First-principles data

At the PET-OMat-S (machine-learned potential) level, CoNi₂B₃ (Amm2) shows a formation energy of -0.3 eV per atom.
At the PBEsol level, MgAg₂ (Cmcm) shows a formation energy of -0.2 eV per atom.
At the LDA level, GeSi2O6 (C222) shows a formation energy of -2.7 eV per atom.
According to MACE-MPA-0 (machine-learned potential), In₂GaPAs₂ (Imm2) has a formation energy of -0.3 eV per atom.
According to PBE+U, Cu₂PtV₂O₇ (Imma) has a formation energy of -1.6 eV per atom.
According to PET-OMat-S (machine-learned potential), InGaAl₂N₄ (P3m1) has a formation energy of -0.8 eV per atom.
At the PBE+D3 level, In₅GaN₆ (P3m1) (remark: doubtful: it includes the strain energy of another functional's geometry) shows a formation energy of 0.0 eV per atom.
According to PBE, MgMn₂Se₃ (Cmcm) has a formation energy of -0.7 eV per atom.
At the PBEsol level, LiCaGaAs₂ (P3m1) shows a formation energy of -0.8 eV per atom.
According to PET-OMAD-S (machine-learned potential), B6N5As (Cm) (remark: doubtful: it includes the strain energy of another functional's geometry) has a formation energy of -0.8 eV per atom.
At the PBE+D2 level, KLi₇O₄ (P4̄3m) shows a formation energy of -1.8 eV per atom.
According to WC, TiVN₂ (R3̄m) (remark: doubtful: it includes the strain energy of another functional's geometry) has a formation energy of -1.5 eV per atom.
At the LDA level, ZrMo₃Si₈ (C222) (remark: doubtful: it includes the strain energy of another functional's geometry) shows a formation energy of -0.5 eV per atom.
According to PET-MAD-S 1.6 (machine-learned potential), K3TiF7 (P4/mbm) has a formation energy of -3.4 eV per atom.
At the PBE+U level, HgInNiO4 (Imma) shows a formation energy of -1.2 eV per atom.
At the r²SCAN level, Ru₂AsS (Pmm2) shows a formation energy of 0.0 eV per atom.
According to PBE, ZrTiN₂ (P6̄m2) (initial space group P3m1) has a formation energy of -1.6 eV per atom.
According to PBEsol, Rb₂Ag₂Ti₂PN₃ (Fmm2) has a formation energy of -0.3 eV per atom.
According to MACE-MPA-0 (machine-learned potential), NaAgSe (I4/mmm) has a formation energy of -0.6 eV per atom.
According to PBEsol, TaWMoP₃ (P3m1) has a formation energy of -0.7 eV per atom.
At the MACE-MPA-0+D3(BJ) (machine-learned potential) level, In₂GaScN₄ (P3m1) shows a formation energy of -0.6 eV per atom.
At the WC level, PbSnBi2 (P-6m2) (remark: doubtful: it includes the strain energy of another functional's geometry) shows a formation energy of 0.2 eV per atom.
At the revTPSS level, Sc3B5As8 (Pm) (remark: doubtful: it includes the strain energy of another functional's geometry) shows a formation energy of -0.2 eV per atom.
According to PBE, HoMn₂CSb (Cmcm) has a formation energy of -0.3 eV per atom.